DFT results

Task: estimate the HSE06 on r2SCAN geometries result for In-site-doped In2O3 (Ia-3) with [Ta]/([Ta] + [In]) = 3.12% (9.5×10²⁰ cm⁻³) (ordered array of neutral impurities, 6 nearest-neighbor O, pure host's r2SCAN lattice, local symmetry 2, spin-orbit coupling neglected) (remark: not checked against measurements; another form is close in energy, and other methods may prefer it).
Answer: mean energy of the second-lowest Ta d level in the conduction band (above the valence band edge) 5.86 eV, bottom of the second-lowest Ta d level in the conduction band (above the valence band edge) 5.83 eV, top of the second-lowest Ta d level in the conduction band (above the valence band edge) 5.88 eV, filling of the second-lowest Ta d level in the conduction band 0.0 % and share on Ta of the second-lowest Ta d level in the conduction band 40 %